First-principles data

When an Al_Ti-F_O pair in anatase TiO2 (charge +1, spin 1/2, about C1 symmetry, nucleus: Ti with 6 O at 1.84 to 2.07 Å, 2.07 Å from the atom with the most spin) is calculated with HSE06 hybrid DFT (remark: a lower, rearranged state exists), the ⁴⁷Ti hyperfine matrix eigenvalue with the smallest absolute value is 2.90 MHz, the ⁴⁷Ti principal hyperfine coupling constant (intermediate in magnitude) is 3.46 MHz, the ⁴⁷Ti principal hyperfine coupling constant (largest in magnitude) is 3.61 MHz and the core contribution to A_iso(⁴⁷Ti) is -1.20 MHz.
When interstitial vanadium diffusion in α-Al2O3 in R-3c (path: the lowest for long-range travel along one line, charge +2) is calculated with HSE06 hybrid DFT (remark: the supercell may bias an open shell's anisotropy; not checked against measurements), the ∂Em/∂ε_biax in the (001) plane, tensile strain positive is -115 meV/%, the min. dE_m/dε over orientations (uniaxial stress ∥ [100], tensile ε > 0) is -62 meV/% and the largest (most positive) strain coefficient of the migration energy among orientations, under uniaxial tension along [100] is -17 meV/%.
When Pt on Si's site in 4H-SiC in P63mc (4H polytype, charge -1, spin 3/2, on the hexagonal site of Si, about C3v symmetry) is calculated with r²SCAN on HSE06 geometries, the combined contribution of all carbon atoms to the net spin magnetisation is 1.58 electrons, the combined contribution of all platinum atoms to the net spin magnetisation is 1.01 electrons and the combined contribution of all silicon atoms to the net spin magnetisation is 0.41 electrons.
We ran r²SCAN on HSE06 geometries on a S_N center in w-AlN (charge 0, spin 1/2, about Cs symmetry, nucleus: Al with 4 N at 1.86 to 1.90 Å, 4.99 Å from the atom with the most spin, mean of 2 alike) (remark: the isotropic part lacks core polarization) and found that its a_iso(²⁷Al) is 40.8 MHz and its ²⁷Al dipolar hyperfine coupling b (A∥ = a_iso + 2b) is 1.49 MHz.
We ran HSE06 hybrid DFT on interstitial hydrogen near the SiO2/Ge(001) heterointerface (on the a-SiO2 side, 2.4 Å from interface 2, bonds: 1 O at charge +1, 1 H at charge -1) (remark: one site in one model; one charge is only metastable; the defect moves or rebonds away from this site; this method missed its lab check) and found that its defect level (0/-1) above EV of germanium is -0.14 eV, its CTL (0/-1) depth below the Ge CBM is 0.81 eV, its 0/-1 trap level above the valence band edge of amorphous SiO2 is 3.55 eV and its trap depth below the conduction band of amorphous SiO2, 0/-1 transition is 3.92 eV.
We ran r2SCAN meta-GGA on interstitial Cu in rhombohedral LaAlO3 in R-3c (remark: the spin is unsure; a lower state may be missing) and found that its number of unpaired spins in charge state +3 is 0.0, its number of unpaired spins in charge state +2 is 1, its number of unpaired spins in charge state +1 is 0.0, its number of unpaired spins in charge state 0 is 1, its Cu local moment for q = +2 (PAW sphere) is 0.49 Bohr magnetons and its Cu local moment for q = 0 (PAW sphere) is 0.06 Bohr magnetons.
We ran LAK on r²SCAN geometries on Si3Ge (space group P-4m2) in which V replaces 6.25% of the Ge atoms (7.5×10²⁰ cm⁻³) (ordered alloy supercell, periodic charge-neutral doping, pristine r2SCAN lattice constants, SOC not included) (remark: not checked against measurements; one dopant per cell can't show mixed charge states) and found that its host-band free-carrier count per dopant is 0.00.
When a Ta_i center in c-BN is calculated with r²SCAN with HSE06 band edges (remark: a lower state may be missing; spin-orbit coupling matters here, and is left out; less sure for a partly filled d or f shell; an unsure finite-size correction; the host's gap may be too narrow; the guest may have taken a host atom's site), the (5+/3+) thermodynamic transition level above the valence band edge is 0.57 eV and the (5+/3+) thermodynamic transition level below the conduction band edge is 5.22 eV.
We ran r²SCAN-D4//ωB97X-D3(BJ) on the gas-phase dissociative electron attachment e⁻ + Co(vtms)(CO)(NO) → Co(vtms)(CO) + NO⁻ (vtms: vinyltrimethylsilane) (remark: not checked against measurements) and found that its thermochemical onset at 0 K is 2.18 eV.
We ran r²SCAN on r²SCAN+rVV10 geometries on a Cl atom (bonded to Si of the surface) of reacted ZrCl4 (split into Cl3FZr (with F from the slab, on F) and Cl (on Si)) on fully F-covered Si(111) (one terminal F per top Si) (coverage = 0.87/nm2) (remark: an idealized termination; other products may be lower) and found that its ground-state q_Bader(Cl) is -0.72 e, its Bader charge on core-ionised Cl, counting the hole's positive charge is -0.01 e and its ΔN_Bader of the adsorbate (core-hole state minus ground state, overestimates charge transfer) is 0.24.
We ran r²SCAN with HSE06 band edges on a Pd_Al center in luzonite Ga3AlAs4 in P-43m (alloy with ordered site occupancies, growth conditions best suited to forming the defect, μ_Pd − μ_Pd(elemental) = -0.75 eV, μ_Al − μ_Al(elemental) = -1.11 eV) (remark: not checked against measurements) and found that its energy of defect formation with the Fermi level at the gap centre is 2.01 eV.
We ran r²SCAN+rVV10//rev-vdW-DF2 on the step from cyclo[C(CHCH3)CHCHCHCH]* and O* (initial state) to cyclo[C(CHCH2)CHCHCHCH]* and OH* (final state) on the Rh(100) facet (remark: not checked against measurements) and found that its reaction energy for separately adsorbed reactants and products is -0.39 eV.